First-principles data

Task: estimate the SOGGA result for a neutral vacancy on the zinc sublattice (V_Zn) (site 2 of 5) in monoclinic Zn5Cd5S8Se2 [Cm, No. 8] (40-atom supercell) (remark: doubtful: the moment doesn't fit the electron count, so bands are partly filled on this k-mesh).
Answer: total spin magnetic moment of the cell 0.894 μ_B and maximum local spin moment 0.188 μ_B

Task: estimate the DFT (PBEsol) result for monoclinic Sn3InIr2Ca2 [Cm, No. 8].
Answer: theoretical VBM–CBM gap 0.00 eV